First-principles data

| crystal | functional | d_TS(Ir-H), breaking bond [angstrom] | magnitude of the TS imaginary frequency with the slab atoms held fixed [cm-1] | Q_ads^TS (Bader, net) [e] | zero-point vibrational energy correction to the forward reaction barrier [eV] |
|---|---|---|---|---|---|
| surface reaction IrH(PF3)2* → Ir(PF3)2* + H* on the Si-terminated IrSi(011) surface (axes b < a < c) | rev-vdW-DF2 | 2.29 | 384 | -0.53 | -0.04 |